{"formula": "L12 TiPt3", "sg": "Pm-3m", "case": "Rh substituting for Pt, 1 in 24", "xc": "HSE12s", "DOS near E_F (about ±0.4 eV) [states/eV per atom]": 0.263}
{"formula": "C2 Hf2 Si1 Zr2", "sg": "#63", "xc": "r²SCAN", "volumetric mass density [g/cm^3]": 8.880, "nearest-neighbor distance averaged over all atoms [Å]": 2.352, "length of lattice vector a [Å]": 3.401, "b lattice parameter [Å]": 11.19, "unit cell dimension c [Å]": 11.63, "average distance d_avg from Zr to the 2 nearest atoms [Å]": 2.304}
{"formula": "Mo1 Ta2", "sg": "#12", "xc": "EAM (force field)", "average volume per atom [Å³/atom]": 17.2}
{"formula": "B1 Cu1 S1 Se1", "sg": "#24", "case": "point defect P(S), on 1 of 8 sublattice sites", "xc": "r²SCAN+rVV10", "total magnetization of the cell [μB]": 1, "maximum local spin moment [μB]": 0.156}
{"formula": "Ga1 In3 N4", "sg": "#166", "case": "point defect V(N)^{×} (next to 3 Ga and 3 In), 32-atom supercell, referenced to the pure elements", "xc": "r²SCAN", "remark": "doubtful", "ΔE_f [eV]": 1.84}
{"formula": "Ge2 La3 Ni3(010) slab", "sg": "#63", "case": "10.3 Å slab", "xc": "optB88-vdW", "remark": "doubtful: it includes the strain energy of another functional's geometry", "surface formation energy [J/m^2]": 1.17}
{"formula": "Mn1 Se3 V1", "sg": "#6", "xc": "r²SCAN", "remark": "doubtful: the average over energy may be far from the value at the Fermi level itself, and can even change the other way", "DOS near E_F (about ±0.4 eV) [states/eV per atom]": 0.490}
{"formula": "B1 O3 Sb1", "case": "point defect Ti(Sb) in a sheet, on 1 of 6 sublattice sites", "xc": "HSE", "remark": "doubtful", "ionization potential [eV]": 5.21}
{"formula": "LiCd2GaSe2S2", "sg": "Fmm2", "xc": "r²SCAN", "hole eff. mass (directional harmonic avg.) [m_0]": 0.453, "Hill-averaged shear modulus G_H [GPa]": 18.29, "VRH Young's modulus [GPa]": 48.71, "frequency of the highest optical mode at Γ in the computed cell [1/cm]": 334.9, "Voigt-Reuss-Hill Poisson ratio ν_VRH": 0.331, "aggregate compressional wave velocity V_P [km/s]": 4.035}
{"formula": "Ba2 Ca1 Sr6(110) slab", "sg": "#12", "case": "10.8 Å slab", "xc": "optPBE-vdW", "DOS near E_F (about ±0.2 eV) [states/eV per atom]": 1.552}
{"formula": "delafossite CuInO2", "sg": "R-3m", "case": "Ir substituting for Cu, 1 in 13", "xc": "AM05", "remark": "doubtful: the moment doesn't fit the electron count, so bands are partly filled on this k-mesh", "total magnetization of the cell [μB]": 2.249, "maximum local spin moment [μB]": 1.498}
{"formula": "CmPt2", "sg": "#227", "case": "point defect Cm(Pt)^{×}, 24-atom supercell", "xc": "HSE", "DOS near E_F (about ±0.4 eV) [states/eV per atom]": 0.409, "spin polarization near the Fermi level [%]": 12.27, "total magnetization of the cell [μB]": 64.85, "maximum local spin moment [μB]": 6.946}
{"formula": "Fe4PtNi", "sg": "Pmmm", "case": "(110) surface, 6.2 Å film", "xc": "HSE", "remark": "doubtful: it includes the strain energy of another functional's geometry", "surface formation energy [J/m^2]": 1.84}
{"formula": "Ba1 Bi4 In1", "sg": "#216", "case": "point defect Mg(In), on 1 of 4 sublattice sites", "xc": "r²SCAN", "remark": "doubtful", "DOS near E_F (about ±0.4 eV) [states/eV per atom]": 0.561}
{"formula": "C5 Mo1 Ti1 Zr3", "sg": "#8", "case": "point defect Mo(Zr)^{×} (site 1 of 3), 30-atom supercell, referenced to the pure elements", "xc": "r²SCAN", "remark": "doubtful: it includes the strain energy of another functional's geometry", "ΔE_f [eV]": 2.11}
{"formula": "Hf2 S1 Se3", "sg": "#10", "case": "2D form, layer count 1", "xc": "HSE06+D3", "nearest-neighbor distance averaged over all atoms [Å]": 2.608, "distance between the outermost atomic planes [Å]": 3.227, "length of lattice vector a [Å]": 3.712, "b lattice parameter [Å]": 12.85}
{"formula": "Al1 Cl6 In1", "sg": "#5", "case": "2D form, number of layers: 2", "xc": "r²SCAN+D3(BJ)", "cleavage energy E_cl [J/m^2]": 0.19}
{"formula": "Al1 As1 Ga3 N2 P1", "sg": "#6", "xc": "GGA-PBEsol", "calculated bandgap [eV]": 0.00}
{"formula": "Ge8SiC", "sg": "Imm2", "case": "neutral C vacancy, 50-atom cell, from the pure elements", "xc": "r²SCAN", "ΔE_f [eV]": -1.18}
{"formula": "fluorite-type PtSn2", "case": "point defect Y(Pt), on 1 of 8 sublattice sites", "xc": "EV93", "DOS near E_F (about ±0.4 eV) [states/eV per atom]": 0.389}
{"formula": "Al5 Mn1 Ru2", "sg": "#139", "xc": "SCAN+rVV10", "net magnetization [μ_B/atom]": 0.23}
{"formula": "Co1 Ru1 Ta1 Zn1(110) slab", "sg": "#216", "case": "12.7 Å slab", "xc": "r²SCAN+rVV10", "surface formation energy [J/m^2]": 3.02}
{"formula": "Ga1 N4 Sc3(010) slab", "sg": "#12", "case": "4.7 Å slab", "xc": "r²SCAN", "ionization potential [eV]": 3.70}
{"formula": "Br12 Ge1 Pb4 Sn1", "sg": "#12", "xc": "PET-OMAD-S (machine-learned potential)", "remark": "doubtful: it includes the strain energy of another functional's geometry", "energy of mixing ΔE_mix (reference states: Pb2SnBr6 and Pb2GeBr6, both in space group R-3m) [meV/atom]": -0.807}
{"formula": "N4 Nb2 W1 Zr1", "sg": "#156", "xc": "r²SCAN", "E_f [eV/atom]": -1.12}
{"formula": "Cu1 Mg4 Zn1", "sg": "#97", "xc": "mBEEF", "remark": "doubtful: it includes the strain energy of another functional's geometry", "E_f [eV/atom]": -0.13}
{"formula": "Li2ClBr", "sg": "P-4m2", "case": "Te substituting for Br, 1 in 8", "xc": "HSE", "calculated largest energy gap near the Fermi level [eV]": 3.362, "calculated ε(lowest unoccupied) − ε(highest occupied) [eV]": 1.010, "total magnetization of the cell [μB]": 1, "maximum local spin moment [μB]": 0.560}
{"formula": "Al2 As3 In1", "sg": "#36", "case": "point defect V(Al)^{×}, 36-atom supercell, referenced to the pure elements", "xc": "HSE", "remark": "doubtful: it includes the strain energy of another functional's geometry", "ΔE_f [eV]": 4.85}
{"formula": "As2 Ca1", "sg": "#62", "case": "point defect Ge(As) (7-fold site), on 1 of 16 sublattice sites", "xc": "r²SCAN+rVV10", "remark": "doubtful: it includes the strain energy of another functional's geometry", "energy of substitution [eV]": 0.69}
{"formula": "YZr5Zn6", "sg": "Immm", "case": "neutral Zn-on-Zr antisite (site 2 of 3), 24-atom cell, from the pure elements", "xc": "OFR2", "remark": "doubtful: it includes the strain energy of another functional's geometry", "ΔE_f [eV]": 1.01}
{"formula": "arsenopyrite-type IrN2", "case": "point defect O(N) (site 2 of 2), on 1 of 24 sublattice sites", "xc": "r²SCAN", "energy of substitution [eV]": -0.52}
{"formula": "Ge1 I2 La2", "sg": "#166", "case": "2D form, layer count 1", "xc": "LDA", "electron affinity [eV]": 4.74}